With r2SCAN+U, we obtain for pyrochlore Gd₂Ru₂O₇ (remark: the magnetic order is undecided) a magnetic moment per atom of 0.00 μ_B/atom.
Calculations on rhombohedral InGeTe (R3̄m, no. 166) with r2SCAN+rVV10 yield a magnetic moment per atom of 0.00 μ_B/atom.